First-principles data

We ran r2SCAN+rVV10 on Si3As2S3 (space group P-3m1) and found that its energy of formation is -0.23 eV per atom. We ran r2SCAN on ZnPd$_{2}$SiO$_{5}$ (space group I4$_{1}$/a) and found that its energy of formation is -1.45 eV per atom. When VTe (space group P63/mmc) is calculated with r2SCAN+rVV10, the energy of formation is -0.57 eV per atom. When YCu$_{5}$O$_{4}$ (space group C2/c) is calculated with r2SCAN+rVV10, the energy of formation is -1.33 eV per atom. We ran r2SCAN+rVV10 on MgZrSe$_{3}$ (space group Fddd) and found that its energy of formation is -1.46 eV per atom. We ran r2SCAN on Hf6Zr2C (space group P-3m1) (no spin) and found that its energy of formation is -0.24 eV per atom. When BaCaPd$_{2}$O$_{5}$ (space group P2$_{1}$) is calculated with r2SCAN, the energy of formation is -1.73 eV per atom. We ran r2SCAN on InTi3N3 (space group P4/nmm) and found that its energy of formation is -1.63 eV per atom. We ran r2SCAN+rVV10 on ScB$_{3}$S$_{6}$ (space group Pa$\bar{3}$) and found that its energy of formation is -0.83 eV per atom. We ran r2SCAN+rVV10 on Pt$_{3}$Se$_{2}$ (space group C2/m) and found that its energy of formation is -0.24 eV per atom. We ran r2SCAN+rVV10 on W$_{2}$S$_{5}$ (space group Amm2) and found that its energy of formation is -0.63 eV per atom. When Pb$_{2}$PoS (space group P6$_{3}$/mmc) is calculated with r2SCAN, the energy of formation is -0.42 eV per atom.